GGA-PBEsol run on Ti2Au (space group I4/mmm) finished: lowest optical phonon at the zone centre (negative if imaginary) = 125.1 cm⁻¹